{"compound": "gas-phase reaction BiPhCl2 → BiCl2 + Ph", "method": "PBE0-D3(BJ)", "d_reactant(Bi-C), leaving ligand [Å]": 2.223, "summed Wiberg-Mayer bond order to the departing ligand": 0.90, "relaxed force constant of the cleaved bond, before cleavage [N/m]": 199, "total Bader charge of the departing ligand in the reactant complex [e]": -0.28, "bond snapping energy (electronic, unrelaxed fragments) [kJ mol⁻¹]": 270}
{"compound": "gas-phase reaction Bi(vinyl)3 → Bi(vinyl)2 + vinyl", "method": "PBE0-D3(BJ)", "d_reactant(Bi-C), leaving ligand [Å]": 2.235, "summed Wiberg-Mayer bond order to the departing ligand": 0.91, "relaxed force constant of the cleaved bond, before cleavage [N/m]": 187, "total Bader charge of the departing ligand in the reactant complex [e]": -0.34, "bond snapping energy (electronic, unrelaxed fragments) [kJ mol⁻¹]": 272}
{"compound": "gas-phase reaction Bi(iBu)3 → Bi(iBu)2 + iBu", "method": "PBE0-D3(BJ)", "d_reactant(Bi-C), leaving ligand [Å]": 2.274, "summed Wiberg-Mayer bond order to the departing ligand": 0.92, "relaxed force constant of the cleaved bond, before cleavage [N/m]": 168, "total Bader charge of the departing ligand in the reactant complex [e]": -0.29, "bond snapping energy (electronic, unrelaxed fragments) [kJ mol⁻¹]": 249}